Simulation summary

| crystal | functional | remark | incremental formation energy per atom of layer 3 vs. unstrained bulk metal [eV] |
|---|---|---|---|
| pseudomorphic Cu on Au(110) | rev-vdW-DF2 | the same calculation in r2SCAN+rVV10 missed its lab check on wetting; two layers have merged into one denser, buckled layer | -0.07 |
| Au grown pseudomorphically on Zn(0001) | GGA-PBEsol | the same calculation in r2SCAN+rVV10 missed its lab check on wetting; a layer relaxed to another structure in this method | 0.34 |